With r²SCAN+rVV10, we obtain for orthorhombic SrCaMgAs₂ (Cmc2₁) a constant-volume specific heat capacity at 298 K of 0.389 J/g·K.
Calculations on CuFeAsO6 (C2/c) with r²SCAN+U yield a constant-volume specific heat capacity at 298 K of 0.550 J/g·K.
Calculations on Ti(CO3)2 (P21/c) with r2SCAN meta-GGA yield a constant-volume specific heat capacity at 298 K of 0.785 J/g·K.
Calculations on monoclinic AgHgAsS₃ (Cc) with r2SCAN meta-GGA yield a constant-volume specific heat capacity at 298 K of 0.290 J/g·K.
Calculations on orthorhombic Ca₂SnO₄ (Imma) with r2SCAN meta-GGA yield a constant-volume specific heat capacity at 298 K of 0.528 J/g·K.
Calculations on BrCl (Cmcm) with r²SCAN+rVV10 yield a constant-volume specific heat capacity at 298 K of 0.412 J/g·K.
With r²SCAN+rVV10, we obtain for tetragonal CsPb₂Cl₅ a constant-volume specific heat capacity at 298 K of 0.268 J/g·K.
Calculations on orthorhombic CaTaO₂N (Pmc2₁) with r2SCAN meta-GGA yield a constant-volume specific heat capacity at 298 K of 0.365 J/g·K.
With r²SCAN+rVV10, we obtain for orthorhombic Cd₂ZnTe₂Se (Cmc2₁) a constant-volume specific heat capacity at 298 K of 0.232 J/g·K.
With r²SCAN+U, we obtain for Co(BF4)F (C2/c) a constant-volume specific heat capacity at 298 K of 0.763 J/g·K.
Calculations on cubic Sr₃LaP₃ (P2₁3) with r²SCAN+rVV10 yield a constant-volume specific heat capacity at 298 K of 0.335 J/g·K.
With r²SCAN+rVV10, we obtain for tetragonal BaMn₂Sb₂ (I4/mmm) a constant-volume specific heat capacity at 298 K of 0.246 J/g·K.
Calculations on monoclinic Ca₂MgTeO₆ (P2₁/c) with r2SCAN meta-GGA yield a constant-volume specific heat capacity at 298 K of 0.576 J/g·K.
Calculations on monoclinic NiV₂O₆ (C2/c) with r²SCAN+U yield a constant-volume specific heat capacity at 298 K of 0.635 J/g·K.
With r2SCAN meta-GGA, we obtain for rock-salt YN a constant-volume specific heat capacity at 298 K of 0.402 J/g·K.
Calculations on tetragonal Ba₂InO₃F (P4/nmm) with r2SCAN meta-GGA yield a constant-volume specific heat capacity at 298 K of 0.338 J/g·K.
With r²SCAN+U, we obtain for orthorhombic Co₂O₃ (Pbca) a constant-volume specific heat capacity at 298 K of 0.480 J/g·K.
With r2SCAN meta-GGA, we obtain for rhombohedral YCuF₆ (R3̄) a constant-volume specific heat capacity at 298 K of 0.629 J/g·K.
Calculations on orthorhombic BaCaMgSbP (Cmc2₁) with r²SCAN+rVV10 yield a constant-volume specific heat capacity at 298 K of 0.332 J/g·K.
With r²SCAN+U, we obtain for rhombohedral Ni₂CrTi₃(PO₄)₆ (R3) a constant-volume specific heat capacity at 298 K of 0.658 J/g·K.
Calculations on rhombohedral CsBrF₆ (R3̄) with r2SCAN meta-GGA yield a constant-volume specific heat capacity at 298 K of 0.537 J/g·K.
Calculations on CaHf(BO3)2 (R-3) with r2SCAN meta-GGA yield a constant-volume specific heat capacity at 298 K of 0.475 J/g·K.
Calculations on Ba3Zr2MoO9 (C2/m) with r²SCAN+U yield a constant-volume specific heat capacity at 298 K of 0.371 J/g·K.
With r2SCAN meta-GGA, we obtain for rhombohedral CdCN₂ (R3̄m) a constant-volume specific heat capacity at 298 K of 0.453 J/g·K.
Calculations on triclinic SrV₂(P₂O₇)₂ (P1̄) with r²SCAN+U yield a constant-volume specific heat capacity at 298 K of 0.623 J/g·K.
With r²SCAN+rVV10, we obtain for monoclinic AgInSeS (Cc) a constant-volume specific heat capacity at 298 K of 0.282 J/g·K.
Calculations on monoclinic TlCrF₄ (C2/c) with r²SCAN+U yield a constant-volume specific heat capacity at 298 K of 0.382 J/g·K.
Calculations on orthorhombic KNaSe (Pnma) with r²SCAN+rVV10 yield a constant-volume specific heat capacity at 298 K of 0.512 J/g·K.
Calculations on rhombohedral Ba₂AgO₂F (R3̄m) with r2SCAN meta-GGA yield a constant-volume specific heat capacity at 298 K of 0.312 J/g·K.
With r²SCAN+rVV10, we obtain for orthorhombic Cs₃OCl (Pnma) a constant-volume specific heat capacity at 298 K of 0.270 J/g·K.
Calculations on orthorhombic NaHgPO₄ (Cmcm) with r2SCAN meta-GGA yield a constant-volume specific heat capacity at 298 K of 0.396 J/g·K.
Calculations on Sc2Se3 (P21/m) with r²SCAN+rVV10 yield a constant-volume specific heat capacity at 298 K of 0.358 J/g·K.